Relaxed structures from a DFT study of Be on Si's site at the Lomer edge dislocation in Si (Fd-3m)

They can include metastable forms and reference structures, such as a clean host or a free molecule. Learned potentials proposed many of the starting structures, and made any amorphous part.

The defect in the dipole's cell (BeSi559, charge -2), relaxed in r2SCAN:
560
Lattice="19.118 -19.3038 -1.9265 19.1181 19.3038 1.9234 0 0 15.3992" pbc="T T T"
Si 19.185 -17.247 -0.001
Si 21.206 -15.869 -0.002
Si 17.369 -15.846 -0.001
Si 15.887 -11.684 -0.001
Si 19.623 -11.742 -0.002
Si 23.467 -11.733 -0.002
Si 12.119 -11.571 -0.001
Si 25.447 -10.368 -0.002
Si 14.039 -10.302 -0.001
Si 17.777 -10.322 -0.001
Si 21.547 -10.347 -0.002
Si 8.273 -6.476 0
Si 12.115 -6.474 -0.001
Si 15.826 -6.312 -0.001
Si 19.534 -6.192 -0.002
Si 23.401 -6.162 -0.002
Si 27.351 -6.028 -0.002
Si 31.271 -6.031 -0.002
Si 10.193 -5.241 -0.001
Si 6.49 -5.026 0
Si 13.898 -5.024 -0.001
Si 17.579 -4.817 -0.001
Si 21.398 -4.802 -0.001
Si 25.29 -4.731 0
Si 33.335 -4.736 -0.001
Si 29.313 -4.563 0.001
Si 9.004 -1.245 0
Si 11.386 -1.245 0
Si 5.408 -0.767 0
Si 14.982 -0.764 -0.001
Si 1.535 -0.708 0.001
Si 18.859 -0.704 -0.001
Si 35.894 -0.66 -0.002
Si 22.748 -0.647 0.001
Si 26.713 -0.509 -0.01
Si 31.944 -0.526 -0.003
Si 18.842 -18.594 1.923
Si 17.568 -14.488 1.922
Si 21.389 -14.497 1.923
Si 19.522 -13.111 1.923
Si 23.391 -13.137 1.923
Si 15.813 -12.997 1.924
Si 10.193 -9.019 1.922
Si 14.046 -9.015 1.923
Si 17.781 -8.984 1.923
Si 21.551 -8.955 1.923
Si 25.449 -8.932 1.923
Si 29.311 -8.924 1.923
Si 8.262 -7.752 1.924
Si 12.123 -7.751 1.924
Si 15.889 -7.626 1.924
Si 19.626 -7.562 1.923
Si 23.468 -7.567 1.923
Si 27.375 -7.478 1.923
Si 10.194 -3.994 1.924
Si 6.583 -3.724 1.924
Si 13.808 -3.721 1.924
Si 17.395 -3.458 1.923
Si 21.226 -3.427 1.923
Si 25.178 -3.325 1.922
Si 33.455 -3.334 1.923
Si 29.306 -3.095 1.923
Si 8.506 -2.479 1.924
Si 11.884 -2.48 1.925
Si 4.985 -2.101 1.925
Si 15.405 -2.098 1.924
Si 19.204 -2.051 1.923
Si 23.067 -2.009 1.923
Si 35.564 -2.018 1.922
Si 27.061 -1.863 1.923
Si 31.564 -1.883 1.923
Si 7.934 1.894 1.925
Si 12.45 1.895 1.925
Si 3.931 2.021 1.925
Si 16.455 2.023 1.924
Si 20.323 2.062 1.924
Si 34.491 2.106 1.922
Si 24.174 2.15 1.924
Be 27.568 2.399 1.922
Si 30.947 2.496 1.923
Si 10.194 3.108 1.925
Si 6.039 3.341 1.925
Si 14.346 3.34 1.925
Si 18.299 3.433 1.924
Si 22.145 3.451 1.925
Si 25.868 3.672 1.923
Si 32.878 3.716 1.922
Si 29.116 3.854 1.922
Si 8.256 7.484 1.925
Si 12.131 7.484 1.925
Si 16.039 7.569 1.925
Si 19.883 7.559 1.924
Si 23.615 7.614 1.923
Si 27.38 7.726 1.923
Si 10.194 8.928 1.925
Si 14.059 8.934 1.925
Si 17.959 8.953 1.925
Si 21.729 8.979 1.924
Si 25.462 8.999 1.923
Si 29.306 9 1.923
Si 23.68 12.991 1.923
Si 16.107 13.139 1.924
Si 19.973 13.108 1.924
Si 18.11 14.498 1.924
Si 21.928 14.485 1.924
Si 28.089 1.33 3.747
Si 19.19 -17.249 3.848
Si 21.209 -15.868 3.848
Si 17.378 -15.845 3.847
Si 15.887 -11.683 3.847
Si 19.623 -11.742 3.847
Si 23.466 -11.733 3.847
Si 12.116 -11.573 3.839
Si 25.447 -10.368 3.847
Si 14.038 -10.303 3.846
Si 17.777 -10.321 3.848
Si 21.547 -10.347 3.847
Si 8.273 -6.476 3.849
Si 12.115 -6.474 3.848
Si 15.826 -6.311 3.848
Si 19.534 -6.192 3.848
Si 23.401 -6.162 3.847
Si 27.351 -6.028 3.847
Si 31.271 -6.03 3.847
Si 10.193 -5.24 3.849
Si 6.49 -5.026 3.849
Si 13.898 -5.024 3.849
Si 17.579 -4.816 3.848
Si 21.398 -4.803 3.847
Si 25.29 -4.73 3.845
Si 33.335 -4.736 3.847
Si 29.313 -4.563 3.845
Si 9.004 -1.245 3.849
Si 11.386 -1.245 3.85
Si 5.408 -0.767 3.85
Si 14.982 -0.764 3.848
Si 1.535 -0.708 3.849
Si 18.86 -0.705 3.848
Si 35.894 -0.66 3.846
Si 22.748 -0.648 3.845
Si 31.944 -0.526 3.848
Si 7.544 0.542 3.85
Si 12.845 0.543 3.849
Si 3.6 0.666 3.85
Si 16.791 0.668 3.848
Si 20.672 0.713 3.845
Si 24.564 0.779 3.832
Si 34.081 0.766 3.844
Si 30.463 1.241 3.839
Si 10.194 4.571 3.849
Si 6.167 4.74 3.849
Si 14.22 4.74 3.849
Si 18.117 4.807 3.848
Si 21.938 4.814 3.842
Si 25.612 4.999 3.81
Si 33.003 5.02 3.842
Si 29.3 5.186 3.79
Si 8.23 6.035 3.849
Si 12.157 6.035 3.849
Si 16.114 6.165 3.849
Si 19.985 6.191 3.849
Si 23.697 6.3 3.848
Si 31.203 6.448 3.841
Si 17.955 10.346 3.849
Si 21.724 10.317 3.848
Si 25.457 10.286 3.846
Si 14.056 10.371 3.849
Si 16.038 11.735 3.849
Si 19.88 11.739 3.849
Si 23.615 11.677 3.848
Si 12.131 11.824 3.849
Si 22.115 15.843 3.849
Si 18.286 15.87 3.849
Si 20.306 17.25 3.848
Si 26.713 -0.509 3.856
Si 27.395 6.451 3.852
Si 27.628 2.45 5.739
Si 18.842 -18.593 5.773
Si 17.571 -14.488 5.772
Si 21.39 -14.497 5.773
Si 19.524 -13.11 5.772
Si 23.392 -13.137 5.772
Si 15.817 -12.995 5.773
Si 10.194 -9.015 5.773
Si 14.046 -9.016 5.771
Si 17.782 -8.984 5.773
Si 21.55 -8.955 5.772
Si 25.449 -8.932 5.772
Si 29.311 -8.924 5.772
Si 8.262 -7.75 5.774
Si 12.124 -7.749 5.774
Si 15.889 -7.626 5.773
Si 19.626 -7.561 5.772
Si 23.468 -7.567 5.771
Si 27.375 -7.479 5.771
Si 10.194 -3.994 5.774
Si 6.583 -3.723 5.774
Si 13.807 -3.722 5.773
Si 17.393 -3.459 5.773
Si 21.224 -3.43 5.771
Si 25.167 -3.339 5.775
Si 33.456 -3.337 5.773
Si 29.308 -3.105 5.773
Si 8.505 -2.479 5.774
Si 11.883 -2.48 5.774
Si 4.985 -2.101 5.775
Si 15.404 -2.099 5.773
Si 19.203 -2.052 5.772
Si 23.064 -2.012 5.767
Si 35.564 -2.017 5.77
Si 27.059 -1.891 5.762
Si 31.562 -1.888 5.767
Si 7.937 1.894 5.774
Si 12.452 1.895 5.774
Si 3.933 2.021 5.774
Si 16.456 2.022 5.773
Si 20.32 2.056 5.771
Si 24.126 2.103 5.763
Si 34.507 2.101 5.768
Si 30.985 2.473 5.755
Si 10.195 3.109 5.774
Si 6.041 3.341 5.774
Si 14.348 3.341 5.774
Si 18.299 3.435 5.773
Si 22.133 3.46 5.769
Si 25.724 3.728 5.758
Si 32.905 3.72 5.769
Si 29.296 3.992 5.753
Si 8.256 7.484 5.774
Si 12.131 7.484 5.774
Si 16.038 7.569 5.774
Si 19.882 7.56 5.773
Si 23.614 7.617 5.768
Si 27.382 7.737 5.766
Si 10.194 8.928 5.774
Si 14.059 8.934 5.774
Si 17.958 8.954 5.774
Si 21.727 8.982 5.774
Si 25.459 9.003 5.773
Si 29.309 9.007 5.773
Si 23.68 12.991 5.772
Si 16.107 13.139 5.774
Si 19.973 13.108 5.774
Si 18.11 14.498 5.774
Si 21.927 14.485 5.773
Si 19.191 -17.249 7.698
Si 21.21 -15.868 7.698
Si 17.38 -15.844 7.698
Si 15.889 -11.683 7.699
Si 19.623 -11.742 7.697
Si 23.467 -11.733 7.697
Si 12.121 -11.564 7.699
Si 25.447 -10.369 7.697
Si 10.192 -10.294 7.699
Si 14.043 -10.297 7.698
Si 17.778 -10.321 7.698
Si 21.547 -10.348 7.697
Si 8.273 -6.475 7.699
Si 12.116 -6.473 7.699
Si 15.825 -6.313 7.698
Si 19.533 -6.193 7.697
Si 23.396 -6.169 7.699
Si 27.349 -6.032 7.697
Si 31.272 -6.033 7.698
Si 10.194 -5.24 7.699
Si 6.49 -5.025 7.699
Si 13.898 -5.024 7.699
Si 17.578 -4.817 7.697
Si 21.397 -4.804 7.696
Si 25.284 -4.739 7.697
Si 33.335 -4.737 7.697
Si 29.312 -4.567 7.696
Si 9.003 -1.246 7.699
Si 11.386 -1.246 7.7
Si 5.408 -0.767 7.7
Si 14.981 -0.765 7.698
Si 1.534 -0.709 7.699
Si 18.856 -0.708 7.698
Si 22.732 -0.663 7.696
Si 35.894 -0.664 7.696
Si 26.673 -0.544 7.692
Si 31.948 -0.539 7.695
Si 7.544 0.543 7.699
Si 12.844 0.544 7.699
Si 3.6 0.667 7.699
Si 16.789 0.668 7.698
Si 20.665 0.712 7.697
Si 24.54 0.771 7.692
Si 34.086 0.768 7.695
Si 28.114 1.259 7.688
Si 30.494 1.254 7.69
Si 10.194 4.572 7.699
Si 6.167 4.74 7.699
Si 14.221 4.739 7.699
Si 18.117 4.806 7.698
Si 21.935 4.813 7.696
Si 25.612 5.016 7.689
Si 33.008 5.02 7.694
Si 29.307 5.225 7.688
Si 8.231 6.035 7.699
Si 12.157 6.035 7.699
Si 16.114 6.166 7.699
Si 19.983 6.193 7.698
Si 23.687 6.309 7.696
Si 27.392 6.47 7.697
Si 31.222 6.468 7.695
Si 17.955 10.346 7.699
Si 21.723 10.319 7.698
Si 25.457 10.289 7.696
Si 14.056 10.371 7.699
Si 16.038 11.735 7.699
Si 19.879 11.741 7.699
Si 23.614 11.678 7.698
Si 12.131 11.823 7.698
Si 22.114 15.843 7.698
Si 18.286 15.87 7.698
Si 20.306 17.25 7.698
Si 18.842 -18.593 9.624
Si 17.571 -14.488 9.624
Si 21.39 -14.497 9.623
Si 19.524 -13.11 9.623
Si 23.392 -13.137 9.622
Si 15.817 -12.995 9.624
Si 10.194 -9.015 9.625
Si 14.046 -9.016 9.626
Si 17.781 -8.984 9.624
Si 21.548 -8.959 9.623
Si 25.448 -8.934 9.622
Si 29.311 -8.925 9.622
Si 8.261 -7.75 9.625
Si 12.124 -7.749 9.624
Si 15.889 -7.626 9.624
Si 19.625 -7.562 9.623
Si 23.465 -7.573 9.622
Si 27.374 -7.48 9.622
Si 10.194 -3.994 9.624
Si 6.582 -3.723 9.625
Si 13.807 -3.722 9.624
Si 17.393 -3.46 9.623
Si 21.221 -3.433 9.623
Si 25.165 -3.34 9.622
Si 33.456 -3.339 9.622
Si 29.308 -3.107 9.622
Si 8.505 -2.479 9.624
Si 11.883 -2.48 9.624
Si 4.984 -2.101 9.625
Si 15.405 -2.099 9.623
Si 19.202 -2.053 9.623
Si 23.06 -2.016 9.623
Si 35.564 -2.018 9.622
Si 27.055 -1.887 9.622
Si 31.563 -1.888 9.622
Si 7.937 1.894 9.624
Si 12.451 1.895 9.624
Si 3.933 2.021 9.624
Si 16.456 2.021 9.624
Si 20.316 2.054 9.623
Si 24.115 2.098 9.623
Si 34.509 2.1 9.622
Si 27.621 2.469 9.622
Si 30.992 2.474 9.623
Si 10.195 3.109 9.624
Si 6.041 3.341 9.624
Si 14.347 3.341 9.624
Si 18.297 3.436 9.624
Si 22.127 3.46 9.624
Si 25.706 3.728 9.623
Si 32.912 3.723 9.622
Si 29.305 3.992 9.622
Si 8.256 7.484 9.624
Si 12.131 7.484 9.624
Si 16.039 7.569 9.624
Si 19.882 7.56 9.624
Si 23.615 7.619 9.623
Si 27.381 7.741 9.623
Si 10.194 8.928 9.624
Si 14.059 8.934 9.624
Si 17.958 8.954 9.624
Si 21.727 8.982 9.623
Si 25.458 9.007 9.623
Si 23.68 12.992 9.623
Si 16.108 13.138 9.624
Si 19.973 13.109 9.624
Si 18.11 14.499 9.623
Si 21.927 14.486 9.623
Si 19.19 -17.248 11.549
Si 21.209 -15.868 11.548
Si 17.378 -15.845 11.549
Si 15.887 -11.683 11.55
Si 19.622 -11.742 11.549
Si 23.466 -11.734 11.548
Si 25.447 -10.369 11.548
Si 17.777 -10.321 11.548
Si 21.546 -10.348 11.548
Si 12.115 -6.474 11.55
Si 15.826 -6.312 11.549
Si 19.533 -6.193 11.548
Si 23.396 -6.168 11.545
Si 27.349 -6.032 11.547
Si 31.272 -6.033 11.547
Si 10.193 -5.24 11.549
Si 6.49 -5.026 11.549
Si 13.898 -5.024 11.549
Si 17.578 -4.817 11.548
Si 21.397 -4.804 11.549
Si 25.284 -4.738 11.547
Si 33.335 -4.737 11.548
Si 29.312 -4.568 11.549
Si 9.003 -1.246 11.549
Si 11.386 -1.245 11.549
Si 5.408 -0.767 11.55
Si 14.981 -0.765 11.548
Si 1.534 -0.709 11.55
Si 18.856 -0.709 11.549
Si 22.732 -0.663 11.55
Si 35.894 -0.664 11.547
Si 31.948 -0.539 11.549
Si 7.544 0.543 11.55
Si 12.844 0.544 11.549
Si 3.6 0.667 11.55
Si 16.789 0.668 11.549
Si 20.665 0.712 11.55
Si 34.086 0.768 11.548
Si 10.194 4.572 11.549
Si 6.167 4.74 11.549
Si 14.221 4.74 11.55
Si 18.117 4.806 11.55
Si 33.008 5.02 11.55
Si 8.231 6.035 11.549
Si 12.157 6.035 11.549
Si 16.114 6.166 11.549
Si 19.983 6.193 11.549
Si 23.687 6.309 11.55
Si 27.392 6.47 11.549
Si 31.222 6.468 11.549
Si 17.955 10.346 11.549
Si 21.723 10.319 11.548
Si 25.457 10.289 11.55
Si 14.057 10.369 11.549
Si 16.038 11.734 11.549
Si 19.879 11.741 11.548
Si 23.614 11.678 11.548
Si 12.131 11.821 11.549
Si 22.114 15.843 11.549
Si 18.286 15.87 11.549
Si 20.305 17.25 11.548
Si 12.116 -11.572 11.559
Si 14.038 -10.303 11.551
Si 8.273 -6.476 11.55
Si 26.674 -0.544 11.553
Si 24.54 0.771 11.554
Si 28.114 1.258 11.556
Si 30.494 1.254 11.555
Si 21.936 4.813 11.552
Si 25.612 5.016 11.556
Si 29.307 5.225 11.557
Si 18.842 -18.594 13.474
Si 17.568 -14.488 13.474
Si 21.389 -14.497 13.473
Si 19.522 -13.111 13.473
Si 23.392 -13.137 13.472
Si 15.813 -12.997 13.474
Si 10.193 -9.019 13.476
Si 14.046 -9.015 13.474
Si 17.781 -8.984 13.474
Si 21.55 -8.955 13.473
Si 25.449 -8.932 13.473
Si 29.311 -8.924 13.473
Si 8.262 -7.752 13.474
Si 12.123 -7.751 13.474
Si 15.889 -7.626 13.474
Si 19.626 -7.562 13.473
Si 23.468 -7.567 13.473
Si 27.375 -7.479 13.474
Si 10.194 -3.994 13.474
Si 6.583 -3.723 13.474
Si 13.807 -3.722 13.474
Si 17.393 -3.459 13.473
Si 21.224 -3.43 13.474
Si 25.167 -3.339 13.469
Si 33.456 -3.337 13.472
Si 29.307 -3.106 13.471
Si 8.505 -2.479 13.474
Si 11.883 -2.479 13.474
Si 4.985 -2.101 13.475
Si 15.404 -2.099 13.474
Si 19.203 -2.052 13.475
Si 23.063 -2.012 13.479
Si 35.564 -2.017 13.474
Si 27.059 -1.892 13.483
Si 31.563 -1.889 13.477
Si 7.937 1.894 13.474
Si 12.451 1.895 13.474
Si 3.933 2.021 13.475
Si 16.456 2.022 13.474
Si 20.32 2.056 13.476
Si 24.126 2.103 13.484
Si 34.507 2.101 13.475
Si 27.628 2.45 13.505
Si 30.985 2.473 13.49
Si 10.195 3.109 13.475
Si 6.041 3.341 13.474
Si 14.348 3.341 13.475
Si 18.299 3.436 13.475
Si 22.133 3.459 13.479
Si 25.724 3.728 13.488
Si 32.905 3.72 13.475
Si 29.296 3.992 13.492
Si 8.256 7.484 13.474
Si 12.131 7.484 13.474
Si 16.039 7.569 13.475
Si 19.882 7.56 13.475
Si 23.614 7.617 13.478
Si 27.382 7.737 13.48
Si 10.193 8.928 13.474
Si 14.059 8.934 13.474
Si 17.958 8.954 13.474
Si 21.727 8.982 13.472
Si 25.459 9.003 13.474
Si 29.309 9.007 13.472
Si 23.68 12.991 13.474
Si 16.108 13.137 13.474
Si 19.973 13.108 13.474
Si 18.11 14.498 13.474
Si 21.927 14.485 13.474
Si 7.543 0.543 15.399
Si 12.845 0.544 15.399
Si 3.6 0.666 15.4
Si 16.791 0.668 15.399
Si 20.671 0.713 15.401
Si 24.565 0.779 15.415
Si 34.081 0.766 15.399
Si 30.463 1.24 15.406
Si 10.194 4.571 15.399
Si 6.167 4.74 15.399
Si 14.22 4.74 15.4
Si 18.117 4.807 15.4
Si 21.938 4.814 15.405
Si 25.612 4.999 15.436
Si 33.003 5.021 15.402
Si 8.23 6.034 15.399
Si 12.157 6.035 15.399
Si 16.114 6.165 15.4
Si 19.986 6.19 15.399
Si 23.697 6.3 15.398
Si 31.203 6.448 15.404
Si 27.395 6.451 15.394
Si 17.955 10.346 15.399
Si 21.724 10.317 15.399
Si 25.457 10.286 15.4
Si 14.056 10.371 15.399
Si 16.038 11.734 15.399
Si 19.88 11.739 15.398
Si 23.615 11.676 15.398
Si 12.131 11.823 15.399
Si 22.114 15.843 15.399
Si 18.286 15.87 15.399
Si 20.306 17.25 15.399
Si 28.09 1.33 15.496
Si 29.3 5.186 15.454
